Simulation summary

| Compound | System | Theory | Remark | Result |
|---|---|---|---|---|
| gaseous GaCl3(thf) | name: trichloro(tetrahydrofuran)gallium | G0W0@ωB97X-D3(BJ)//ωB97X-D3(BJ) | not checked against measurements | ionization energy of occupied level 8, counted from the highest, degenerate levels grouped 13.9 eV; ionization energy of occupied level 9, counted from the highest, degenerate levels grouped 14.0 eV; ionization energy of occupied level 10, counted from the highest, degenerate levels grouped 15.2 eV; ionization energy of occupied level 11, counted from the highest, degenerate levels grouped 15.7 eV; ionization energy of occupied level 12, counted from the highest, degenerate levels grouped 16.3 eV; ionization energy of occupied level 13, counted from the highest, degenerate levels grouped 16.4 eV |
| gaseous Sb(OH)3 | name: trihydroxoantimony | G0W0@ωB97X-D3(BJ)//ωB97X-D3(BJ) | not checked against measurements | ionization energy of occupied level 8, counted from the highest, degenerate levels grouped 17.0 eV; ionization energy of occupied level 9, counted from the highest, degenerate levels grouped 19.3 eV; ionization energy of occupied level 10, counted from the highest, degenerate levels grouped 30.5 eV; ionization energy of occupied level 11, counted from the highest, degenerate levels grouped 31.3 eV |
| gaseous Ga(NEt2) | name: (diethylamido)gallium | G0W0@ωB97X-D3(BJ)//ωB97X-D3(BJ) | not checked against measurements | ionization energy of occupied level 8, counted from the highest, degenerate levels grouped 15.3 eV; ionization energy of occupied level 9, counted from the highest, degenerate levels grouped 15.9 eV; ionization energy of occupied level 10, counted from the highest, degenerate levels grouped 16.0 eV; ionization energy of occupied level 11, counted from the highest, degenerate levels grouped 19.3 eV; ionization energy of occupied level 12, counted from the highest, degenerate levels grouped 20.2 eV; ionization energy of occupied level 13, counted from the highest, degenerate levels grouped 22.8 eV |
| gaseous GaH2(NHMe) | name: dihydrido(methylamido)gallium | G0W0@ωB97X-D3(BJ)//ωB97X-D3(BJ) | not checked against measurements | ionization energy of occupied level 8, counted from the highest, degenerate levels grouped 21.5 eV; ionization energy of occupied level 9, counted from the highest, degenerate levels grouped 25.9 eV; ionization energy of occupied level 10, counted from the highest, degenerate levels grouped 26.0 eV; ionization energy of occupied level 11, counted from the highest, degenerate levels grouped 27.1 eV |